metathesis reaction MoO₂I₂ + Si₂H₆ → MoH(O)₂I + SiH₃SiH₂I in the gas phase
functional: PBE0-D3(BJ)//ωB97X-D3(BJ)
remark: not checked against measurements
ΔH_rxn at 298 K: 55.2 kJ mol⁻¹